Simulation summary

Y2Co2O5 (P42/m) by PET-OMat-S (machine-learned potential) => compression modulus 109 GPa
Sr2In6Ga (P-3m1) by HSE06 => compression modulus 39 GPa
C₄H₄Cl₂HgN₂ (C2/c) by MACE-MPA-0+D3(BJ) (machine-learned potential) => compression modulus 17 GPa
InGaAl2O6 (Cm) by SevenNet-0 (machine-learned potential) (remark: doubtful: it relaxed to a cell whose proportions differ from the given one's by over 8%) => compression modulus 146 GPa